First-principles data

| Formula | Space group | Case | Method | Remark | Result |
|---|---|---|---|---|---|
| non-crystalline Ga-Zn oxide of metal composition Ga:Zn = 1:5 | - | Zn atom (bonded to 3 O at 1.83 to 2.06 Å), no defects, quench #1 | DFT (r2SCAN) | such values missed their lab check; a learned potential made the glass; the sign means little, as η is near 1 | QCC C_Q for Zn-67 45.0 MHz; EFG asymmetry parameter η 0.91 |
| Rh(acac)(cod) adsorbed on Rh(111) precovered with 0.6 acac per nm² | - | 1.57 nm² cell, acac: acetylacetonate, cod: 1,5-cyclooctadiene | RPBE//rev-vdW-DF2 | the same calculation in rev-vdW-DF2 missed its lab check on clean surfaces | surface binding energy of the adsorbate, Eb (negative if bound) 0.68 eV; change in adsorption energy relative to the clean surface (positive = weaker binding) 0.18 eV |
| gas-phase dissociative electron attachment e⁻ + RhCp(CO) → RhCp⁻ + CO | - | - | CCSD(T)//ωB97X-D3(BJ) | not checked against measurements; some of this molecule's thresholds have a large triples correction; a ground state's spin is unsure | reaction threshold energy from thermochemistry at 0 K 1.29 eV |
| clean C54-TiSi2(001) surface | - | reaction aniline → C6H6N* + H* (by C-H scission), 10 Pa gas pressure, 1.57 nm² cell | transition-state theory on optB88-vdW//r2SCAN+rVV10 | r2SCAN+rVV10 missed its lab check on sticking probabilities; assumes that the H is carried off; includes a rearrangement of the surface; the slab has a lower form; with estimated vibrations | common logarithm of the net per-site reaction rate in s⁻¹ at 150 °C, competition from other reactions ignored -2.2; common logarithm of the net per-site reaction rate in s⁻¹ at 250 °C, competition from other reactions ignored 0.6; common logarithm of the net per-site reaction rate in s⁻¹ at 350 °C, competition from other reactions ignored 1.9; common logarithm of the net per-site reaction rate in s⁻¹ at 450 °C, competition from other reactions ignored 1.7 |
| reaction MoH2Cp2* → MoHCp2* + H* on Si-terminated hexagonal MoSi2(10-11) | - | - | rev-vdW-DF2 | - | Mo-H bond length in the transition state (breaking bond) 2.25 Å; ν‡ (magnitude of the imaginary frequency, fixed slab) 95 cm-1; net Bader charge of the adsorbate at the transition state 0.07 e; ZPVE correction to the forward barrier height -0.03 eV |
| Al(N(CH3)2)2(EtCp) adsorbed on Al-terminated RuAl(100) | - | - | detailed balance with unit sticking on optB88-vdW//rev-vdW-DF2 | the same calculation in rev-vdW-DF2 missed its lab check on binding energies | log10 k_des (s⁻¹) at 200 °C -13.6; log10 k_des (s⁻¹) at 300 °C -7.4; log10 k_des (s⁻¹) at 400 °C -3.0 |
| Cu | Fm-3m, #225 | brittle cleavage along a (111) sheet of Ga solutes occupying Cu lattice sites, 4.52 Ga atoms/nm² (1 per 4 primitive surface cells), charge-neutral supercell, cleaved between atomic layers 2.06 Å apart | PBEsol on rescaled r2SCAN geometries | not checked against measurements | relaxed cleavage energy (sum over both faces) 2.90 J/m2 |
| amorphous TiO2 surface bearing 4.1 OH groups per nm² | - | reaction [C4H9S]* + Ti(NMe2)4 → NMe2* + [C4H9S]Ti(NMe2)3 (Ti(NMe2)4 = tetrakis(dimethylamido)titanium) at a full inhibitor layer of butanethiol (bound by BuSH + OH* → C4H9S* + H2O; 2.7 per nm²), 1.46 nm² of surface per supercell | optB88-vdW//r2SCAN+rVV10 | not checked against measurements; in the adsorbed product the ligand only bridges to the surface; one patch of a glass that a learned potential made | adsorbed-product state energy with respect to the isolated reactants -1.66 eV |